formula; space group; system; functional; remark; result
Bi2 K1; No. 227; structure optimized with r2SCAN; LAK + Boltzmann transport with a constant mean free path; "the same calculation in r2SCAN missed its lab check; without dispersion, so weakly bound layers or chains may lie too far apart"; ordinary low-field Hall coefficient RH at 295 K (negative for electrons) -0.598 ×10⁻¹⁰ m³/C
Li2 Si1 Zn1; No. 194; structure optimized with r2SCAN; LAK + Boltzmann transport with a constant relaxation time; "the same calculation in r2SCAN missed its lab check on Hall coefficients for a constant mean free path; so anisotropic that a polycrystal's value can lie far from the mean"; "initial slope dρ_H/dB of the ordinary Hall resistivity for B ∥ a at 295 K (negative if electron-like) -30.4 ×10⁻¹⁰ m³/C; normal Hall coefficient at 295 K in a weak magnetic field parallel to c (negative for n-type conduction) 13.6 ×10⁻¹⁰ m³/C; 295 K ordinary Hall coeff. (low field, avg. over directions, − for electrons, + for holes) -15.7 ×10⁻¹⁰ m³/C"
Y5Ni2Bi; I4/mcm; r2SCAN structure; LAK + Boltzmann transport with a constant relaxation time; the same calculation in r2SCAN missed its lab check on Hall coefficients for a constant mean free path; "initial slope dρ_H/dB of the ordinary Hall resistivity for B ∥ a at 295 K (negative if electron-like) 9.05 ×10⁻¹⁰ m³/C; normal Hall coefficient at 295 K in a weak magnetic field parallel to c (negative for n-type conduction) -6.57 ×10⁻¹⁰ m³/C; 295 K ordinary Hall coeff. (low field, avg. over directions, − for electrons, + for holes) 3.85 ×10⁻¹⁰ m³/C"
As2 Ti1; No. 58; DFT-r2SCAN optimised structure, c0 < a0 < b0; LAK + Boltzmann transport with a constant mean free path; "the same calculation in r2SCAN missed its lab check; so anisotropic that a polycrystal's value can lie far from the mean"; "initial slope dρ_H/dB of the ordinary Hall resistivity for B ∥ a at 295 K (negative if electron-like) -6.58 ×10⁻¹⁰ m³/C; normal Hall coefficient at 295 K (low field along b, negative for n-type conduction) 2.40 ×10⁻¹⁰ m³/C; normal Hall coefficient at 295 K in a weak magnetic field parallel to c (negative for n-type conduction) -44.3 ×10⁻¹⁰ m³/C; 295 K ordinary Hall coeff. (low field, avg. over directions, − for electrons, + for holes) -16.2 ×10⁻¹⁰ m³/C"
Ag2 Ba1 Ge2; No. 139; structure optimized with r2SCAN; r2SCAN with spin–orbit coupling + Boltzmann transport with a constant relaxation time; the same calculation in r2SCAN missed its lab check on Hall coefficients for a constant mean free path; "initial slope dρ_H/dB of the ordinary Hall resistivity for B ∥ a at 295 K (negative if electron-like) 0.458 ×10⁻¹⁰ m³/C; normal Hall coefficient at 295 K in a weak magnetic field parallel to c (negative for n-type conduction) -0.487 ×10⁻¹⁰ m³/C; 295 K ordinary Hall coeff. (low field, avg. over directions, − for electrons, + for holes) 0.143 ×10⁻¹⁰ m³/C"
MoB-type WB; -; structure optimized with r2SCAN; LAK + Boltzmann transport with a constant mean free path; the same calculation in r2SCAN missed its lab check; "initial slope dρ_H/dB of the ordinary Hall resistivity for B ∥ a at 295 K (negative if electron-like) -1.01 ×10⁻¹⁰ m³/C; normal Hall coefficient at 295 K in a weak magnetic field parallel to c (negative for n-type conduction) -0.962 ×10⁻¹⁰ m³/C; 295 K ordinary Hall coeff. (low field, avg. over directions, − for electrons, + for holes) -0.998 ×10⁻¹⁰ m³/C"
Heusler ScPd2Ga; -; structure optimized with r2SCAN; PBEsol + Boltzmann transport with a constant relaxation time; "the same calculation in r2SCAN missed its lab check on Hall coefficients for a constant mean free path; the lattice has imaginary phonons at 295 K in one or more functionals"; ordinary low-field Hall coefficient RH at 295 K (negative for electrons) 0.472 ×10⁻¹⁰ m³/C
Ca1 Pt1 Sn1; No. 62; relaxed using the r2SCAN functional, b the shortest axis and c the longest; PBEsol + Boltzmann transport with a constant mean free path; "the same calculation in r2SCAN missed its lab check; the mean Hall coefficient's sign depends on the scattering that is assumed"; "initial slope dρ_H/dB of the ordinary Hall resistivity for B ∥ a at 295 K (negative if electron-like) 1.96 ×10⁻¹⁰ m³/C; normal Hall coefficient at 295 K (low field along b, negative for n-type conduction) -2.53 ×10⁻¹⁰ m³/C; normal Hall coefficient at 295 K in a weak magnetic field parallel to c (negative for n-type conduction) -3.81 ×10⁻¹⁰ m³/C; 295 K ordinary Hall coeff. (low field, avg. over directions, − for electrons, + for holes) -1.46 ×10⁻¹⁰ m³/C"
As7 Lu2 Ni12; No. 174; structure optimized with r2SCAN; LAK + Boltzmann transport with a constant relaxation time; "the same calculation in r2SCAN missed its lab check on Hall coefficients for a constant mean free path; so anisotropic that a polycrystal's value can lie far from the mean"; "initial slope dρ_H/dB of the ordinary Hall resistivity for B ∥ a at 295 K (negative if electron-like) 3.52 ×10⁻¹⁰ m³/C; normal Hall coefficient at 295 K in a weak magnetic field parallel to c (negative for n-type conduction) 15.0 ×10⁻¹⁰ m³/C; 295 K ordinary Hall coeff. (low field, avg. over directions, − for electrons, + for holes) 7.34 ×10⁻¹⁰ m³/C"
Pt1 Zr1; No. 63; r2SCAN-relaxed structure, a < c < b; r2SCAN with spin–orbit coupling + Boltzmann transport with a constant relaxation time; "the same calculation in r2SCAN missed its lab check on Hall coefficients for a constant mean free path; the lattice has imaginary phonons at 295 K in one or more functionals"; "initial slope dρ_H/dB of the ordinary Hall resistivity for B ∥ a at 295 K (negative if electron-like) -4.18 ×10⁻¹⁰ m³/C; normal Hall coefficient at 295 K (low field along b, negative for n-type conduction) -0.238 ×10⁻¹⁰ m³/C; normal Hall coefficient at 295 K in a weak magnetic field parallel to c (negative for n-type conduction) -2.58 ×10⁻¹⁰ m³/C; 295 K ordinary Hall coeff. (low field, avg. over directions, − for electrons, + for holes) -2.33 ×10⁻¹⁰ m³/C"
B4 Mg2 Ru5; No. 55; DFT-r2SCAN optimised structure, c0 < a0 < b0; r2SCAN + Boltzmann transport with a constant mean free path; "this method missed its lab check; a component's sign depends on the scattering that is assumed; so anisotropic that a polycrystal's value can lie far from the mean"; "initial slope dρ_H/dB of the ordinary Hall resistivity for B ∥ a at 295 K (negative if electron-like) 3.52 ×10⁻¹⁰ m³/C; normal Hall coefficient at 295 K (low field along b, negative for n-type conduction) 4.78 ×10⁻¹⁰ m³/C; normal Hall coefficient at 295 K in a weak magnetic field parallel to c (negative for n-type conduction) -1.11 ×10⁻¹⁰ m³/C; 295 K ordinary Hall coeff. (low field, avg. over directions, − for electrons, + for holes) 2.39 ×10⁻¹⁰ m³/C"
β-Ta2H; C222; axes a < b < c; RPBE + Boltzmann transport with electron-phonon scattering; the same calculation in r2SCAN missed its lab check on Hall coefficients for a constant mean free path; "initial slope dρ_H/dB of the ordinary Hall resistivity for B ∥ a at 295 K (negative if electron-like) 1.77 ×10⁻¹⁰ m³/C; normal Hall coefficient at 295 K (low field along b, negative for n-type conduction) 1.59 ×10⁻¹⁰ m³/C; normal Hall coefficient at 295 K in a weak magnetic field parallel to c (negative for n-type conduction) 0.909 ×10⁻¹⁰ m³/C; 295 K ordinary Hall coeff. (low field, avg. over directions, − for electrons, + for holes) 1.42 ×10⁻¹⁰ m³/C; 295 K Hall mobility calculated from directional means (phonon scattering only) 12 cm² V⁻¹ s⁻¹"
Cu2 In1 Lu2; No. 127; structure optimized with r2SCAN; r2SCAN with spin–orbit coupling + Boltzmann transport with a constant relaxation time; "the same calculation in r2SCAN missed its lab check on Hall coefficients for a constant mean free path; so anisotropic that a polycrystal's value can lie far from the mean"; "initial slope dρ_H/dB of the ordinary Hall resistivity for B ∥ a at 295 K (negative if electron-like) 2.37 ×10⁻¹⁰ m³/C; normal Hall coefficient at 295 K in a weak magnetic field parallel to c (negative for n-type conduction) 2.57 ×10⁻¹⁰ m³/C; 295 K ordinary Hall coeff. (low field, avg. over directions, − for electrons, + for holes) 2.43 ×10⁻¹⁰ m³/C"
kotulskite (PdTe); -; structure optimized with r2SCAN; PBEsol + Boltzmann transport with a constant relaxation time; "the same calculation in r2SCAN missed its lab check on Hall coefficients for a constant mean free path; the mean Hall coefficient's sign depends on the scattering that is assumed"; "initial slope dρ_H/dB of the ordinary Hall resistivity for B ∥ a at 295 K (negative if electron-like) 1.89 ×10⁻¹⁰ m³/C; normal Hall coefficient at 295 K in a weak magnetic field parallel to c (negative for n-type conduction) -1.09 ×10⁻¹⁰ m³/C; 295 K ordinary Hall coeff. (low field, avg. over directions, − for electrons, + for holes) 0.898 ×10⁻¹⁰ m³/C"
Cu4 Sc1 Sn1; No. 216; structure optimized with r2SCAN; r2SCAN + Boltzmann transport with a constant relaxation time; "this method missed its lab check on Hall coefficients for a constant mean free path; the lattice has imaginary phonons at 295 K in one or more functionals"; ordinary low-field Hall coefficient RH at 295 K (negative for electrons) -3.53 ×10⁻¹⁰ m³/C
RhSi; Pnma; r2SCAN structure, axes b < a < c; PBEsol + Boltzmann transport with a constant relaxation time; "the same calculation in r2SCAN missed its lab check on Hall coefficients for a constant mean free path; the mean Hall coefficient's sign depends on the scattering that is assumed; so anisotropic that a polycrystal's value can lie far from the mean"; "initial slope dρ_H/dB of the ordinary Hall resistivity for B ∥ a at 295 K (negative if electron-like) 3.38 ×10⁻¹⁰ m³/C; normal Hall coefficient at 295 K (low field along b, negative for n-type conduction) -1.68 ×10⁻¹⁰ m³/C; normal Hall coefficient at 295 K in a weak magnetic field parallel to c (negative for n-type conduction) 4.00 ×10⁻¹⁰ m³/C; 295 K ordinary Hall coeff. (low field, avg. over directions, − for electrons, + for holes) 1.90 ×10⁻¹⁰ m³/C"
B2 ScRh; -; structure optimized with r2SCAN; PBEsol + Boltzmann transport with a constant relaxation time; the same calculation in r2SCAN missed its lab check on Hall coefficients for a constant mean free path; ordinary low-field Hall coefficient RH at 295 K (negative for electrons) 3.97 ×10⁻¹⁰ m³/C
kingstonite (Rh3S4); No. 12; DFT-r2SCAN optimised structure, c0 < a0 < b0; r2SCAN with spin–orbit coupling + Boltzmann transport with a constant relaxation time; "the same calculation in r2SCAN missed its lab check on Hall coefficients for a constant mean free path; the mean Hall coefficient's sign depends on the scattering that is assumed"; 295 K ordinary Hall coeff. (low field, avg. over directions, − for electrons, + for holes) -1.50 ×10⁻¹⁰ m³/C
Al2 Li1 Rh1; No. 225; structure optimized with r2SCAN; r2SCAN with spin–orbit coupling + Boltzmann transport with a constant mean free path; the same calculation in r2SCAN missed its lab check; ordinary low-field Hall coefficient RH at 295 K (negative for electrons) 0.591 ×10⁻¹⁰ m³/C
FeSi-type PtGa; -; structure optimized with r2SCAN; HSE06 + Boltzmann transport with a constant mean free path; the same calculation in r2SCAN missed its lab check; ordinary low-field Hall coefficient RH at 295 K (negative for electrons) 13.2 ×10⁻¹⁰ m³/C
YPd2Al; P63/mmc; r2SCAN structure; r2SCAN with spin–orbit coupling + Boltzmann transport with a constant mean free path; "the same calculation in r2SCAN missed its lab check; the mean Hall coefficient's sign depends on the scattering that is assumed"; "initial slope dρ_H/dB of the ordinary Hall resistivity for B ∥ a at 295 K (negative if electron-like) -1.15 ×10⁻¹⁰ m³/C; normal Hall coefficient at 295 K in a weak magnetic field parallel to c (negative for n-type conduction) 0.034 ×10⁻¹⁰ m³/C; 295 K ordinary Hall coeff. (low field, avg. over directions, − for electrons, + for holes) -0.753 ×10⁻¹⁰ m³/C"
Au1 Na1 Sn1; No. 62; relaxed using the r2SCAN functional, b the shortest axis and c the longest; r2SCAN with spin–orbit coupling + Boltzmann transport with a constant mean free path; the same calculation in r2SCAN missed its lab check; "initial slope dρ_H/dB of the ordinary Hall resistivity for B ∥ a at 295 K (negative if electron-like) 1.83 ×10⁻¹⁰ m³/C; normal Hall coefficient at 295 K (low field along b, negative for n-type conduction) -5.84 ×10⁻¹⁰ m³/C; normal Hall coefficient at 295 K in a weak magnetic field parallel to c (negative for n-type conduction) -3.29 ×10⁻¹⁰ m³/C; 295 K ordinary Hall coeff. (low field, avg. over directions, − for electrons, + for holes) -2.43 ×10⁻¹⁰ m³/C"
Pd1 Se1; No. 84; structure optimized with r2SCAN; r2SCAN + Boltzmann transport with a constant relaxation time; "this method missed its lab check on Hall coefficients for a constant mean free path; its Fermi surface is small, so slight doping could change this greatly; it has a gap, or nearly one, in some functional, so may be no metal"; "initial slope dρ_H/dB of the ordinary Hall resistivity for B ∥ a at 295 K (negative if electron-like) -584 ×10⁻¹⁰ m³/C; normal Hall coefficient at 295 K in a weak magnetic field parallel to c (negative for n-type conduction) -637 ×10⁻¹⁰ m³/C; 295 K ordinary Hall coeff. (low field, avg. over directions, − for electrons, + for holes) -602 ×10⁻¹⁰ m³/C"
Nb1 Os1 Te4; No. 31; r²SCAN geometry, a < b < c setting; r2SCAN with spin–orbit coupling + Boltzmann transport with a constant relaxation time; "the same calculation in r2SCAN missed its lab check on Hall coefficients for a constant mean free path; without dispersion, so weakly bound layers or chains may lie too far apart; so anisotropic that a polycrystal's value can lie far from the mean"; "initial slope dρ_H/dB of the ordinary Hall resistivity for B ∥ a at 295 K (negative if electron-like) 15.4 ×10⁻¹⁰ m³/C; normal Hall coefficient at 295 K (low field along b, negative for n-type conduction) 21.5 ×10⁻¹⁰ m³/C; normal Hall coefficient at 295 K in a weak magnetic field parallel to c (negative for n-type conduction) 7.31 ×10⁻¹⁰ m³/C; 295 K ordinary Hall coeff. (low field, avg. over directions, − for electrons, + for holes) 14.7 ×10⁻¹⁰ m³/C"
bcc Ba; -; -; PBEsol + Boltzmann transport with electron-phonon scattering; "the same calculation in r2SCAN missed its lab check on Hall coefficients for a constant mean free path; the structure isn't fully relaxed"; "ordinary low-field Hall coefficient RH at 295 K (negative for electrons) 10.9 ×10⁻¹⁰ m³/C; Hall mobility limited by electron-phonon scattering at T = 295 K 36 cm² V⁻¹ s⁻¹"
C36 TiCr2; -; structure optimized with r2SCAN; LAK + Boltzmann transport with a constant relaxation time; "the same calculation in r2SCAN missed its lab check on Hall coefficients for a constant mean free path; the mean Hall coefficient's sign depends on the scattering that is assumed"; "initial slope dρ_H/dB of the ordinary Hall resistivity for B ∥ a at 295 K (negative if electron-like) 0.767 ×10⁻¹⁰ m³/C; normal Hall coefficient at 295 K in a weak magnetic field parallel to c (negative for n-type conduction) 4.94 ×10⁻¹⁰ m³/C; 295 K ordinary Hall coeff. (low field, avg. over directions, − for electrons, + for holes) 2.16 ×10⁻¹⁰ m³/C"
Ca2 Ge1 In2 Sr1; No. 63; r²SCAN geometry, a < b < c setting; HSE06 + Boltzmann transport with a constant mean free path; "the same calculation in r2SCAN missed its lab check; so anisotropic that a polycrystal's value can lie far from the mean"; "initial slope dρ_H/dB of the ordinary Hall resistivity for B ∥ a at 295 K (negative if electron-like) 52.2 ×10⁻¹⁰ m³/C; normal Hall coefficient at 295 K (low field along b, negative for n-type conduction) -3.12 ×10⁻¹⁰ m³/C; normal Hall coefficient at 295 K in a weak magnetic field parallel to c (negative for n-type conduction) -7.09 ×10⁻¹⁰ m³/C; 295 K ordinary Hall coeff. (low field, avg. over directions, − for electrons, + for holes) 14.0 ×10⁻¹⁰ m³/C"
Fe2P-type Pt2Ge; P-62m; r2SCAN structure; r2SCAN + Boltzmann transport with a constant mean free path; "this method missed its lab check; the mean Hall coefficient's sign depends on the scattering that is assumed"; "initial slope dρ_H/dB of the ordinary Hall resistivity for B ∥ a at 295 K (negative if electron-like) 5.80 ×10⁻¹⁰ m³/C; normal Hall coefficient at 295 K in a weak magnetic field parallel to c (negative for n-type conduction) -2.44 ×10⁻¹⁰ m³/C; 295 K ordinary Hall coeff. (low field, avg. over directions, − for electrons, + for holes) 3.05 ×10⁻¹⁰ m³/C"
A15 Mo3Ga; -; structure optimized with r2SCAN; PBEsol + Boltzmann transport with a constant relaxation time; the same calculation in r2SCAN missed its lab check on Hall coefficients for a constant mean free path; ordinary low-field Hall coefficient RH at 295 K (negative for electrons) -0.352 ×10⁻¹⁰ m³/C
As1 F6 Hg2; No. 12; r2SCAN-relaxed structure, a < c < b; r2SCAN with spin–orbit coupling + Boltzmann transport with a constant relaxation time; "the same calculation in r2SCAN missed its lab check on Hall coefficients for a constant mean free path; without dispersion, so weakly bound layers or chains may lie too far apart; so anisotropic that a polycrystal's value can lie far from the mean; numerically unsure, as it hardly conducts in one direction"; 295 K ordinary Hall coeff. (low field, avg. over directions, − for electrons, + for holes) 8.48 ×10⁻¹⁰ m³/C
BaCu8P4; I4/m; r2SCAN structure; HSE06 + Boltzmann transport with a constant relaxation time; "the same calculation in r2SCAN missed its lab check on Hall coefficients for a constant mean free path; so anisotropic that a polycrystal's value can lie far from the mean"; "initial slope dρ_H/dB of the ordinary Hall resistivity for B ∥ a at 295 K (negative if electron-like) 3.43 ×10⁻¹⁰ m³/C; normal Hall coefficient at 295 K in a weak magnetic field parallel to c (negative for n-type conduction) 11.4 ×10⁻¹⁰ m³/C; 295 K ordinary Hall coeff. (low field, avg. over directions, − for electrons, + for holes) 6.08 ×10⁻¹⁰ m³/C"
Ni2Zn3Si; Fd-3m; r2SCAN structure; HSE06 + Boltzmann transport with a constant mean free path; the same calculation in r2SCAN missed its lab check; ordinary low-field Hall coefficient RH at 295 K (negative for electrons) 1.91 ×10⁻¹⁰ m³/C